the transition state of the gas-phase oxidative addition RhCl(CO) + SiH2Cl2 → RhH(SiHCl2)Cl(CO), triplet path, step 2 of 2 by ωB97X-D3(BJ) => imaginary-mode wavenumber (magnitude) 329 cm-1, Hirshfeld charge of the first reactant fragment 0.09 e, net spin population (α − β) on the first reactant moiety 1.57
the gas-phase dissociative ionization e⁻ + TeCl(SH) → TeCl⁺ + SH + 2 e⁻ by PBE0-D3(BJ)//ωB97X-D3(BJ) (remark: not checked against measurements) => thermochemical threshold at 0 K 11.11 eV
gaseous IrHCl, name: chlorohydridoiridium by ωB97X-D3(BJ) => interatomic distance d(Ir-H) 1.541 Å, interatomic distance d(Ir-Cl) 2.200 Å, bond angle ∠(Cl–Ir–H) 103 °
an interstitial O2 molecule in amorphous In-Ga-Zn oxide (In:Ga:Zn = 3:1:2), at a site beside a void where it rests at charge 0 as a triplet O2 molecule, with O bonded to In at 2.59 Å, and O bonded to no metal, Fermi level at the conduction band minimum, against O2 gas by HSE06 (remark: a learned potential made the glass; not checked against measurements, and a related check on crystals missed; without dispersion; one site in one model) => E_form, charge state 0 1.22 eV, E_form, charge state -1 0.78 eV, E_form, charge state -2 0.65 eV
WCl5 on an initially clean (100) surface of MgO, molecularly adsorbed at 0.71 per nm² by rev-vdW-DF2//r2SCAN+rVV10 (remark: not checked against measurements; a bond of the surface opens) => E_ads (negative for stable adsorption) -2.61 eV
Cu (111), bare, HfCl4 adsorbed on a full inhibitor layer of methanesulfonic acid (bound by MeSO3H → CH3SO3* + ½ H2; 5.4 per nm²), slab cell with a surface area of 1.48 nm² by r2SCAN+rVV10 (remark: the reference layer relaxed to a lower form) => smallest separation between an Hf atom of the molecule and an O atom of an inhibitor 2.21 Å, vertical distance of the precursor's Hf above the undisturbed layer's highest heavy atom 2.2 Å, total Bader charge of the adsorbed molecule -0.07 e
hydroxylated (-111)-oriented monoclinic HfO2 surface with 2.3 × 10¹⁴ terminal and 2.3 × 10¹⁴ bridging OH per cm², band of the bend of OH bonded to two Hf (the higher in wavenumber of 2 such; 2 modes per cell) at the reacting site before the step O-H* + HfBr4 → O-HfBr3* + HBr, A_cell = 1.3 nm² by rev-vdW-DF2 (remark: such values missed their lab check in r2SCAN+rVV10) => intensity-weighted band centre (harmonic) 1075 cm-1
amorphous In2O3, O atom (bonded to 4 In; 3.54 Å from the defect) at interstitial H (charge -1; as a hydroxyl; nearest metals In at 2.7 Å, In at 2.7 Å, In at 2.8 Å, In at 3.0 Å and In at 3.1 Å) by r2SCAN (remark: not checked against measurements; a learned potential made the glass; it may ionize in a larger cell; metals trap two of the electrons, and in HSE06 such forms are almost never as stable as charge +1; without the cell's charged background, about 0.2 eV higher per unit of positive charge; with the core hole its sign may differ) => initial-state O 1s core-level shift (CLS) from the mean O binding energy in the defect-free film -0.09 eV, initial-state oxygen 1s core-electron binding energy minus that of the same atom without the defect -0.06 eV
layered hexagonal AlN doped with 12.5 cat% B, held flat, fully relaxed Al42B6N48 supercell, one special quasi-random structure by HSE06 on r2SCAN+rVV10 geometries (remark: this method missed its lab check) => computed electronic band gap (counting any defect levels) 4.44 eV
gas-phase dissociative ionization e⁻ + SbH2(NMe2) → SbH2 + NMe2⁺ + 2 e⁻ by CCSD(T)//ωB97X-D3(BJ) (remark: not checked against measurements; a ground state's spin is unsure; the ion is taken intact, though it has a lower isomer) => thermochemical threshold at 0 K 11.02 eV
polar orthorhombic (Pca21) Hf0.5Zr0.5O2 with Mg on 3.12% of the cation sites and compensating vacancies on 1.56% of the O sites, (001) film at -2% biaxial strain, one quasi-random Zr16Hf15MgO63 cell, uniform polarization reversal through the tetragonal structure by r2SCAN+rVV10 (remark: this method missed its lab check; real films switch at far lower fields) => forward intrinsic coercive field (maximum-slope estimate from the switching path) 11.8 MV/cm, Ec (intrinsic, max. path slope, backward) 10.6 MV/cm
one Na atom on free-standing monolayer h-BN with a six-atom hole (one ring) by r2SCAN+rVV10 (remark: not checked against measurements; the atom falls into the opening, which then holds it; leaving the opening costs more) => activation energy for penetration of the sheet from the site where it lands 0.00 eV
InGaZnO4 (amorphous, quench rate = 270 K/ps), In atom (bonded to 6 O; to 5 O without the defect; 3.98 Å from the defect) at an O vacancy (charge +2; the missing O was bonded to 2 Ga and 1 Zn; nearest metals Ga at 2.1 Å, Ga at 2.7 Å, Zn at 2.7 Å, Ga at 3.4 Å and Zn at 3.9 Å) by r2SCAN (remark: such values missed their lab check, which had only other elements; a learned potential made the glass) => C_Q(¹¹⁵In) -230 MHz, asymmetry parameter η of the electric field gradient tensor 0.54
gaseous [MoI5]2 by ωB97M(2)//PBE0-D3(BJ) (remark: a ground state's spin is unsure) => triplet → BS singlet spin-state energy ΔE -0.1 kJ/mol
α-cristobalite SiO2(101) at a surface fluorine coverage of 4.9 nm⁻², C atom (bonded to 3 H and Al; one of 2 alike) of intact adsorbed AlMe2Cl, adsorption density 0.61 nm⁻² by HSE06 ΔSCF on r2SCAN+rVV10 geometries (remark: not checked against measurements) => ΔBE(C 1s) vs. C bonded to 3 H and Al in AlMe2Cl(g) -0.81 eV
4H-silicon carbide, F_C defect, 4H polytype, off-center F on the hexagonal C site, charge state +1, free-carrier scattering neglected, defect concentration 1×10²⁰ cm⁻³, directionally averaged by r2SCAN + T-matrix and Boltzmann transport (remark: this method missed its lab check on dopants that give free carriers) => lattice thermal conductivity κL at 300 K in the mass-only approximation for defect scattering 416 W m⁻¹ K⁻¹
atomic O adlayer on N-terminated ε-TaN(10-11), lateral cell area: 1.12 nm² by RPBE//rev-vdW-DF2 (remark: not checked against measurements; the surface itself rearranges; the thin slab's top layer has slid) => average formation energy per adsorbate with respect to O2 gas, 12.5 adsorbates/nm² -3.04 eV
the gas-phase ligand exchange SiH(CH3)3 + AlCl3 → SiHCl(CH3)2 + Al(CH3)Cl2 by transition-state theory with Eckart tunneling on PW6B95-D3(BJ)//ωB97X-D3(BJ) (remark: not checked against measurements) => log10 k_HPL at 100 °C (k in cm³/molecule/s) -28.7, log10 k_HPL at 200 °C (k in cm³/molecule/s) -25.7, log10 k_HPL at 300 °C (k in cm³/molecule/s) -23.8, log10 k_HPL at 400 °C (k in cm³/molecule/s) -22.4
asymmetric 27.8° grain boundary (2 -8 7)/(-10 4 1) (Σ13) in L12 Al3Lu by PBEsol + Landauer transport (remark: the same calculation in r2SCAN missed its lab check on pure metals' clean boundaries; a lower structure may exist) => specific resistance (resistance × area) 1.76 fΩ m², average reflection probability R for electrons incident from the (2 -8 7) grain 51.1 %, average reflection probability R for electrons incident from the (-10 4 1) grain 51.7 %, conductance per area from the Landauer formula 0.2917 ×10¹⁵ S/m²
diamond cubic silicon, Sc_i defect, charge 0, spin 3/2, about Td symmetry, nucleus: Sc with 10 Si at 2.50 to 2.79 Å, part of the defect and with the most spin by r2SCAN on HSE06 geometries (remark: transition-metal guests' couplings missed their lab check; the ground state is unsure; sensitive to the k-mesh; the orbital term is left out, and may be large) => a_iso(⁴⁵Sc) 8.89 MHz, axial ⁴⁵Sc HFC parameter b (A∥ = A_iso + 2b) 0.00 MHz
gas-phase ion-pair formation e⁻ + MgCp(NHMe) → MgCp⁻ + NHMe⁺ (rearranged) + e⁻ by B2GP-PLYP-D3(BJ)//ωB97X-D3(BJ) (remark: not checked against measurements) => thermochemical threshold at 0 K 8.16 eV
corundum-type gallium(III) oxide, Cl_i defect by HSE06 => nearest-neighbour distance dNN of Cl (neighbour: O), charge +5 1.50 Å, nearest-neighbour distance dNN of Cl (neighbour: O), charge +3 1.76 Å, nearest-neighbour distance dNN of Cl (neighbour: Ga), charge +1 2.21 Å
O2 on Pt(111) by rev-vdW-DF2 (remark: this method missed its lab check on binding energies) => G_ads (harmonic), 10 Pa, 200 °C 0.37 eV, G_ads (harmonic), 10 Pa, 300 °C 0.62 eV, G_ads (harmonic), 10 Pa, 400 °C 0.87 eV
gas-phase dissociative electron attachment e⁻ + AsMe2Ph → AsMe2 + Ph⁻ by B2GP-PLYP-D3(BJ)//ωB97X-D3(BJ) (remark: not checked against measurements) => thermochemical threshold at 0 K 2.21 eV
[Fe(C3H4N2)2(H2O)4]3+ (solvent: water), octahedral, sextet, ligand bound by 2 ring N, protonated at ring N ×2; ligand, in any protonation state: pyrazole by B3LYP-D4/C-PCM with no outer waters => O–H bond length for the most positively charged H 0.973 Å, zero-point vibrational energy 646.5 kJ/mol, CN_Fe 6
OH-terminated amorphous Al2O3 (7.2 OH nm⁻²), MoOF4 adsorbed on a full inhibitor layer of acetic acid (bound by AcOH + OH* → C2H3O2* + H2O; 5.4 per nm²), less one molecule per cell,, slab cell with a surface area of 1.11 nm² by optB88-vdW//r2SCAN+rVV10 (remark: not checked against measurements; a better pose may have been missed; includes a rearrangement of the surface; one patch of a glass that a learned potential made; the reference layer relaxed to a lower form; the slab has a lower form) => molecular E_ads, negative for exothermic adsorption -1.03 eV
the gas-phase reaction SbH2Br → SbH2 + Br by PBE0-D3(BJ) => d(Sb-Br) to the leaving ligand in the reactant 2.512 Å, total Wiberg-Mayer bond order to the dissociating ligand 0.90, relaxed force constant of the dissociating bond 181 N/m, QTAIM charge of the leaving ligand in the reactant -0.49 e, ΔE_elec for dissociation into unrelaxed fragments 287 kJ/mol
gaseous OsOCl3, name: trichlorooxoosmium by r2SCAN-D4//ωB97X-D3(BJ) (remark: not checked against measurements) => vertical IP 9.07 eV, IE_ad 8.88 eV, EA_vert 2.61 eV, adiabatic electron affinity 2.90 eV, anion vertical electron detachment energy (VEDE) 3.00 eV
Sc/Nb co-substituted Pca2₁ HfO2 (Sc on 3.12% of cation sites, Nb on 3.12% of cation sites), 0 GPa, one Hf30ScNbO64 quasirandom supercell, spatially uniform +P to −P switching, tetragonal pathway by LDA (remark: the same calculation in r2SCAN+rVV10 missed its lab check; real films switch at far lower fields) => forward intrinsic coercive field (maximum-slope estimate from the switching path) 18.5 MV/cm, Ec (intrinsic, max. path slope, backward) 18.6 MV/cm
lone aluminum atom on a free-standing one-layer 1H-WS2 membrane with one vacant S column (two S atoms missing), adsorption geometry, 79-atom sheet under periodic boundary conditions by r2SCAN+rVV10 => highest occupied level relative to vacuum on the atom side -5.39 eV, ε_LUMO relative to E_vac on the atom's side -4.63 eV
oxygen interstitial (O_i) in a-In-Ga-Zn-O with In:Ga:Zn = 5:1:6, at a site where it rests at charge 0 as a peroxide ion, with O bonded to Zn at 2.15 Å, In at 2.26 Å, Zn at 2.45 Å, and O bonded to Zn at 2.01 Å, In at 2.23 Å, Ga at 2.32 Å by HSE06 (remark: a learned potential made the glass; not checked against measurements, and a related check on crystals missed; a single hole may be bound too weakly; one site in one model; includes a lasting rearrangement of the glass) => (0/−) charge transition level below the CBM -0.23 eV, (−/2−) charge transition level below the CBM 1.08 eV, (0/−) charge transition level above the VBM 2.34 eV, (−/2−) charge transition level above the VBM 1.03 eV
gas-phase reaction Si2H6 → SiH(SiH3) + H2 by transition-state theory on CCSD(T)//PBE0-D3(BJ) (remark: not checked against measurements; the saddle lies below the separated products) => log10 k_uni (s⁻¹) in the high-pressure limit at 200 °C -9.8, log10 k_uni (s⁻¹) in the high-pressure limit at 300 °C -5.5, log10 k_uni (s⁻¹) in the high-pressure limit at 400 °C -2.5